Calculated properties

Within r2SCAN+rVV10, TlIn7S8 [R3m] is found to have a net magnetization of 0.00 μ_B/atom.

ZnSeO3 [Pnma, No. 62] was studied in HSE06 hybrid DFT, where its calculated energy gap equals 5.20 eV.

Within r2SCAN+rVV10, KSe3 [C2, No. 5] is found to have a net magnetization of 0.00 μ_B/atom.

The (013) surface of CdZn3Sb8 [P21] was studied in r2SCAN+rVV10 (remark: may be polar), where its surface energy per unit area equals 0.55 J m⁻².

Within r2SCAN meta-GGA, ZnSc4N3 (10-10) [P6_3/mmc, No. 194] is found to have a surface energy per unit area of 1.31 J m⁻².

Within r2SCAN meta-GGA, Sc2Tc2C3 [C2/m, No. 12] is found to have a net magnetization of 0.00 μ_B/atom.

Cs2RbAg2GaS4 [P2_1/c, No. 14] was studied in r2SCAN+rVV10, where its formation energy with respect to competing phases equals 32 meV/atom.

NaCu2AsS4 [Pmn21] was studied in r2SCAN meta-GGA, where its volume equals 20.3 Å3/atom.